Simulation summary

GGA-PBEsol predicts that SnMgPAs in #9 has a calculated band gap Eg of 0.84 eV.
AM05 gives Al₄NAs₃ in #38 (+3% biaxial strain in the (010) plane) a calculated band gap Eg of 0.00 eV.
HSE06 hybrid DFT gives WHfSi in #46 a calculated band gap Eg of 0.00 eV.
HSE06 hybrid DFT predicts that AgCd₂Fe in #123 (+2% biaxial strain in the (001) plane) has a calculated band gap Eg of 0.00 eV.
r²SCAN0 gives ScAuTe2 in R-3m a calculated band gap Eg of 1.94 eV.
r2SCAN meta-GGA predicts that ZnBa₂O₃ in #71 has a calculated band gap Eg of 1.24 eV.
HSE06+D3(BJ) predicts that Hf₂PS₂ in #166 has a calculated band gap Eg of 0.00 eV.
r2SCAN meta-GGA gives Mo₃TaC₂N₂ in #156 a calculated band gap Eg of 0.00 eV.